Calculated properties

Q: What does r2SCAN meta-GGA give for a neutral Ru vacancy in Rh3 Ru1 [I4/mmm, tetragonal] (32-atom simulation cell)?
A: The mean outward shift of the defect site's first shell of neighbours is 0.000 Å and the largest shift of a host atom is 0.021 Å.

Task: estimate the r2SCAN meta-GGA result for a neutral As vacancy in As2 P1 Pd8 [P-1, triclinic] (33-atom simulation cell).
Answer: mean outward shift of the defect site's first shell of neighbours -0.069 Å and largest shift of a host atom 0.652 Å

Q: What does r2SCAN meta-GGA give for a neutral Mo vacancy in TiMoGe4 [C2/m] (36-atom cell)?
A: The mean outward shift of the defect site's first shell of neighbours is -0.026 Å and the largest shift of a host atom is 0.078 Å.

Q: What does DFT (PBEsol) give for a neutral Ru vacancy in C2 Mn1 Ru1 Y1 [I-4m2, tetragonal] (25-atom simulation cell)?
A: The mean outward shift of the defect site's first shell of neighbours is -0.172 Å and the largest shift of a host atom is 0.209 Å.

Task: estimate the r2SCAN meta-GGA result for a neutral Ga vacancy (site 1 of 3) in Ca2 Cu3 Ga4 Zn1 [P-4m2, tetragonal] (30-atom simulation cell).
Answer: mean outward shift of the defect site's first shell of neighbours -0.092 Å and largest shift of a host atom 0.253 Å

Task: estimate the r2SCAN meta-GGA result for a neutral Zr-on-Ti antisite in ordered Hf0.25Zr0.5Ti0.25N [I-4m2, tetragonal] (32-atom simulation cell).
Answer: mean outward shift of the defect site's first shell of neighbours 0.049 Å and largest shift of a host atom 0.053 Å

Task: estimate the r2SCAN meta-GGA result for a neutral In vacancy (site 6 of 8) in ordered InAs0.375Sb0.625 [R3m, rhombohedral] (48-atom simulation cell).
Answer: mean outward shift of the defect site's first shell of neighbours -0.449 Å and largest shift of a host atom 0.466 Å

Task: estimate the r2SCAN meta-GGA result for a neutral Zn vacancy (13-fold site) in Hf1 Pd1 Zn4 [P4/mmm, tetragonal] (24-atom simulation cell).
Answer: mean outward shift of the defect site's first shell of neighbours -0.051 Å and largest shift of a host atom 0.218 Å

Task: estimate the r2SCAN meta-GGA result for a neutral P vacancy (site 4 of 4) in Al2 In1 P3 [R3, rhombohedral] (48-atom simulation cell).
Answer: mean outward shift of the defect site's first shell of neighbours -0.136 Å and largest shift of a host atom 0.834 Å

Q: What does r²SCAN+D3(BJ) give for a neutral Ti vacancy (site 1 of 2) in ordered Hf0.2Ti0.8Te2 [P-3m1, trigonal] (45-atom simulation cell)?
A: The mean outward shift of the defect site's first shell of neighbours is -0.100 Å and the largest shift of a host atom is 0.166 Å.

Q: What does HSE06 hybrid DFT give for a neutral S vacancy (site 2 of 4) in ordered Cd0.5Hg0.5S0.5Se0.5 [Cm, monoclinic] (32-atom simulation cell)?
A: The mean outward shift of the defect site's first shell of neighbours is -0.104 Å and the largest shift of a host atom is 1.320 Å.

Task: estimate the r2SCAN meta-GGA result for a neutral Ga vacancy in Ga2 Pt9 Ta1 [P4/mmm, tetragonal] (24-atom simulation cell).
Answer: mean outward shift of the defect site's first shell of neighbours -0.027 Å and largest shift of a host atom 0.091 Å

Task: estimate the r2SCAN meta-GGA result for a neutral Al-on-Pt antisite in PtCuAl6 [P4/mmm] (32-atom cell).
Answer: mean outward shift of the defect site's first shell of neighbours 0.008 Å and largest shift of a host atom 0.092 Å

Task: estimate the r2SCAN meta-GGA result for a neutral Ag vacancy in Ag1 Mo7 [P4/mmm, tetragonal] (32-atom simulation cell).
Answer: mean outward shift of the defect site's first shell of neighbours -0.047 Å and largest shift of a host atom 0.093 Å

Q: What does r2SCAN meta-GGA give for a neutral Zn-on-Y antisite (14-fold site) in Y3RhZn2 [P4/mmm] (24-atom cell)?
A: The mean outward shift of the defect site's first shell of neighbours is -0.121 Å and the largest shift of a host atom is 0.370 Å.

Q: What does DFT (PBEsol) give for a neutral Ta-on-Li antisite in Li1 O6 Sr3 Ta1 [R-3c, rhombohedral] (44-atom simulation cell)?
A: The mean outward shift of the defect site's first shell of neighbours is -0.070 Å and the largest shift of a host atom is 0.080 Å.

Q: What does r2SCAN meta-GGA give for a neutral Na vacancy (site 3 of 4) in Na4CoO4 [P-1] (36-atom cell) (remark: not the ground state)?
A: The mean outward shift of the defect site's first shell of neighbours is 0.299 Å and the largest shift of a host atom is 0.765 Å.

Task: estimate the r2SCAN meta-GGA result for a neutral Ti vacancy in ordered Zr0.75Ti0.25As [P3m1, trigonal] (32-atom simulation cell).
Answer: mean outward shift of the defect site's first shell of neighbours -0.036 Å and largest shift of a host atom 0.089 Å

Task: estimate the r2SCAN meta-GGA result for a neutral Ni vacancy (12-fold site) in Ni2Si [Pmmn] (36-atom cell).
Answer: mean outward shift of the defect site's first shell of neighbours -0.042 Å and largest shift of a host atom 0.103 Å

Task: estimate the r2SCAN meta-GGA result for a neutral Mo vacancy in F3 Li3 Mo1 O3 [R3, rhombohedral] (40-atom simulation cell).
Answer: mean outward shift of the defect site's first shell of neighbours -0.702 Å and largest shift of a host atom 0.773 Å

Task: estimate the r2SCAN meta-GGA result for a neutral Si vacancy (site 5 of 5) in Ni31Si12 [P321] (43-atom cell).
Answer: mean outward shift of the defect site's first shell of neighbours -0.092 Å and largest shift of a host atom 0.660 Å

Task: estimate the r2SCAN meta-GGA result for a neutral Pd vacancy (site 2 of 2) in Cu3 Pd3 Sn2 [Pmm2, orthorhombic] (32-atom simulation cell).
Answer: mean outward shift of the defect site's first shell of neighbours -0.022 Å and largest shift of a host atom 0.165 Å

Q: What does r2SCAN meta-GGA give for a neutral Si vacancy (4-fold site) in Ge1 Pt2 Si2 [P-1, triclinic] (30-atom simulation cell)?
A: The mean outward shift of the defect site's first shell of neighbours is 0.061 Å and the largest shift of a host atom is 0.118 Å.

Q: What does r2SCAN meta-GGA give for a neutral vanadium-on-Ge antisite in Ge2 N1 Sc2 V2 [I4/mmm, tetragonal] (35-atom simulation cell) (remark: doubtful)?
A: The mean outward shift of the defect site's first shell of neighbours is 0.015 Å and the largest shift of a host atom is 0.034 Å.

Task: estimate the r2SCAN meta-GGA result for a neutral As-on-C antisite (next to 6 Nb) in As1 C1 Nb1 Zr1 [P-3m1, trigonal] (32-atom simulation cell).
Answer: mean outward shift of the defect site's first shell of neighbours 0.216 Å and largest shift of a host atom 0.221 Å

Task: estimate the r2SCAN meta-GGA result for a neutral Fe vacancy in Fe1 Ir6 Pt1 [P4/mmm, tetragonal] (32-atom simulation cell).
Answer: mean outward shift of the defect site's first shell of neighbours -0.022 Å and largest shift of a host atom 0.030 Å

Q: What does HSE06 hybrid DFT give for a neutral Tl vacancy in Fr2 O4 Ta1 Tl1 [Imm2, orthorhombic] (32-atom simulation cell)?
A: The mean outward shift of the defect site's first shell of neighbours is 0.284 Å and the largest shift of a host atom is 0.985 Å.

Task: estimate the r2SCAN meta-GGA result for a neutral As vacancy (8-fold site) in As2 Cd1 Sr2 [Cmc2_1, orthorhombic] (30-atom simulation cell).
Answer: mean outward shift of the defect site's first shell of neighbours -0.005 Å and largest shift of a host atom 0.364 Å

Task: estimate the r2SCAN meta-GGA result for a neutral Y vacancy in Ca2 Pt1 Sr1 Y1 [P4/mmm, tetragonal] (30-atom simulation cell).
Answer: mean outward shift of the defect site's first shell of neighbours -0.120 Å and largest shift of a host atom 0.926 Å

Task: estimate the r2SCAN meta-GGA result for a neutral Al-on-Sb antisite (site 2 of 2) in Al1 In5 P4 Sb2 [P3m1, trigonal] (36-atom simulation cell).
Answer: mean outward shift of the defect site's first shell of neighbours -0.151 Å and largest shift of a host atom 0.211 Å

Task: estimate the r2SCAN meta-GGA result for a neutral Ag-on-Sn antisite in Ag4 Se8 Sn3 [R-3m, rhombohedral] (30-atom simulation cell).
Answer: mean outward shift of the defect site's first shell of neighbours 0.025 Å and largest shift of a host atom 1.658 Å

Task: estimate the r2SCAN meta-GGA result for a neutral C vacancy (site 2 of 2) in C4 Si2 Ta3 Ti3 [P-3m1, trigonal] (48-atom simulation cell).
Answer: mean outward shift of the defect site's first shell of neighbours 0.043 Å and largest shift of a host atom 0.046 Å